{"compound": "reaction Ir(C2H4)2(Cp)* → Ir(C2H4)(Cp)* + C2H4* on Ir(211) precovered with 7.7 NH per nm²", "system": "lateral cell area: 1.82 nm²", "method": "r2SCAN+rVV10//rev-vdW-DF2", "remark": "the same calculation in rev-vdW-DF2 missed its lab check on clean surfaces' barriers; the barrier may be too high, as the path starts above the reactants' lowest state; DFT didn't follow the whole path", "saddle-point energy with respect to the gaseous reactant [eV]": -1.04}
{"compound": "CH3CH(CH3)OH* → CH3CH(CH2)OH* + H* on Ru(0001) at a p-cymene precoverage of 0.6 nm⁻²", "system": "1.59 nm² cell, cymene: p-cymene", "method": "optB88-vdW//rev-vdW-DF2", "remark": "the same calculation in rev-vdW-DF2 missed its lab check on clean surfaces' barriers; any barrier to entering the layer is left out", "saddle-point energy with respect to the gaseous reactant [eV]": -0.14}
{"compound": "surface reaction RhCl(CO)2_ads → Rh(CO)2_ads + Cl_ads on Rh(111) with 11.9 × 10¹⁴ cm⁻² of preadsorbed Al", "system": "lateral cell area: 1.01 nm²", "method": "rev-vdW-DF2", "remark": "this method missed its lab check on clean surfaces' barriers; the search may have missed a lower arrangement of the layer", "saddle-point energy with respect to the gaseous reactant [eV]": -4.07, "change in transition-state energy from the clean surface, with both energies relative to the gas [eV]": -0.73}
{"compound": "the reaction Mo(CH2CHCH2)4* → Mo(CH2CHCH2)3* + CH2CHCH2* on Mo(110) precovered with 9.1 NH per nm²", "system": "1.75 nm² cell", "method": "optB88-vdW//rev-vdW-DF2", "remark": "the same calculation in rev-vdW-DF2 missed its lab check on clean surfaces' barriers; the layer has a lower arrangement that the search missed; any barrier to entering the layer is left out", "saddle-point energy with respect to the gaseous reactant [eV]": -0.51}